Computed values

formula  space group  system  method  remark  ω_max(Γ) [cm^-1]
MoPt3Al2  P4/mmm  -  AM05  without LO-TO splitting  362
ordered In0.75Ga0.25Te0.5Se0.5  R3m  under +0.75% shear between [1-100] and [11-20]  r²SCAN+D3(BJ)  without LO-TO splitting  244
NbSnS2Se2  P-6m2  at 2 gigapascals  HSE06+D3(BJ)  without LO-TO splitting  387
AgAl5  P-1  -  EAM (force field)  without LO-TO splitting  293
BeCdSn2SbAs3  Cm  -  DFT (r2SCAN)  without LO-TO splitting  475
ordered Cs1.5Rb0.5LiP  Pm  +3% strain along the [100] axis, no transverse cell relaxation  DFT (PBEsol)  without LO-TO splitting  490
NiCu3Mg2  P-3m1  -  DFT (PBEsol)  without LO-TO splitting  283
TaNi  P4/nmm  (001) in-plane biaxial strain of +1.5%, no out-of-plane cell relaxation  PET-MAD-S 1.6 (machine-learned potential)  without LO-TO splitting  224
Pt2Cu2AsPS4  Cm  at 8 gigapascals  DFT (PBEsol)  without LO-TO splitting  464
YAg3P  P4mm  -  PET-OMat-S (machine-learned potential)  without LO-TO splitting  253
Cs2InCl5  I4mm  -  r²SCAN+D4  without LO-TO splitting  320
ZrSi2CGe2  Imm2  -  DFT (PBEsol)  without LO-TO splitting  827
GePb3C3Sn  Pmm2  -  r²SCAN+rVV10  without LO-TO splitting  519
SrCuO6I  P312  ε_[1-100] = +0.75%, uniaxial  hybrid DFT (HSE06)  without LO-TO splitting  733
Mn2CoGe  F-43m  -2% biaxial strain in the (001) plane  DFT (PBEsol)  without LO-TO splitting  279
ordered Na0.5Li1.5SrSe2  Cm  -  DFT (r2SCAN)  without LO-TO splitting  354